Simulation summary

Si (space group Fd-3m), B on Si's site at the Lomer edge dislocation, Burgers vector 1/2⟨110⟩, line along ⟨110⟩, glide plane (001), core structure: 5/7 ring, one defect per 15.4 Å of line | HSE06 on r²SCAN geometries (remark: not checked against measurements; the crystal between the cell's cores is strongly sheared) | most stable charge state at the dislocation core with the Fermi level at mid-gap -1 e | most stable charge state in the bulk with the Fermi level at mid-gap -1 e